Within rev-vdW-DF2//r2SCAN+rVV10, the removal of one surface atom as NH3(g) on initially bare TiN(100), after adsorbing 16.8 H per nm² (0.71 nm² cell) (remark: not checked against measurements; a rebuilt layer, which a real surface needn't reach; an upper bound) is found to have a removal energy (at the easiest site found, with any ligands taken from the surface) of 1.39 eV.
An O atom (bonded to 4 In; 2.75 Å from the defect) at an O vacancy holding one H (charge -1; as H on metal; the missing O was bonded to 3 In and 1 Zn; nearest metals In at 1.7 Å, In at 2.1 Å, In at 2.5 Å, In at 2.7 Å and Zn at 3.7 Å) in amorphous indium gallium zinc oxide with an atomic ratio of In:Ga:Zn = 3:1:2 was studied in LAK on r2SCAN geometries (remark: such values missed their lab check; a learned potential made the glass; it may ionize in a larger cell; metals trap two of the electrons, and in HSE06 such forms are almost never as stable as charge +1), where its quadrupole coupling C_Q of ¹⁷O equals 2.55 MHz.